Calculated properties

[PBE0] willemite-II Si3N4 (space group I-43d): calculated minimum direct band gap = 6.482 eV [expt.: Si3N4 (c (cubic), Fd-3m): band gap 4.8 eV]
[MACE-MPA-0 (machine-learned potential)] MgSnAs2 (space group R3m), -4.5% uniaxial strain along [0001]: E_strained − E_unstrained = 8.397 meV/atom, axial stress under uniaxial loading (tensile positive) = -2.085 GPa
[DFT-r2SCAN] MgHfN2 (space group No. 122): volume per atom = 14.0 Å^3/atom
[PET-OMAD-S (machine-learned potential)] ordered Sc0.8In0.2N (space group No. 166), +1.5% biaxial strain in the (0001) plane: E_strained − E_unstrained = 7.186 meV/atom, average of the two in-plane principal stresses (tension taken as positive) = 6.553 GPa